CdSnSiGeO<sub>7</sub> (P1) by r²SCAN → distance from O to its farthest first-shell neighbor 1.763 Å
CrMo3O12 (Pm), +0.5% uniaxial strain along [010] by rVV10 → distance from O to its farthest first-shell neighbor 1.951 Å, average strain perpendicular to the loading direction -0.261 %
Hg2TeO3 (Pma2), at 1.5 GPa by r²SCAN+D3(BJ) → distance from O to its farthest first-shell neighbor 2.206 Å, dilatation ΔV/V -6.750 %
KCoO<sub>2</sub> (Cmme), (001) biaxial strain, ε = +2% by LDA → distance from O to its farthest first-shell neighbor 1.996 Å, strain perpendicular to the (001) plane -1.584 %